First-principles data

With r2SCAN, we obtain for Sr4SnTe5 (Imm2) an electronic part of the relative permittivity at the r²SCAN level of 7.71.